{"compound": "Hf₂InC MAX phase", "method": "PBE", "DOS within ~0.2 eV of E_F [states/eV per atom]": 0.250}